Computed values

compound	system	method	remark	valence band edge of the top half of the slab, referenced to the vacuum level [eV]	vacuum-referenced CBM projected on the upper half of the slab [eV]
amorphous HfO2 surface with an initial OH density of 6.7 nm⁻², after uptake of 5.0 HF nm⁻²	1.20 nm² surface cell	r2SCAN+rVV10	a rebuilt layer, which a real surface needn't reach; one patch of a glass that a learned potential made	-6.93	-1.82
otherwise clean (10-10) surface of β-Si3N4 at an adsorbed HCl coverage of 2.3 nm⁻²	1.32 nm² surface cell	r2SCAN+rVV10	a rebuilt layer, which a real surface needn't reach	-5.65	-2.66